DFT results

Calculations on K2SiN2 in Ibam with Slack's formula on r2SCAN's elastic constants yield a lattice thermal conductivity estimated with the Slack equation at 300 K of 1.5 W m⁻¹ K⁻¹.
Calculations on the (110) surface of Ca2CdN2 in I4/mmm with r²SCAN yield a γ_surf of 0.64 J/m2.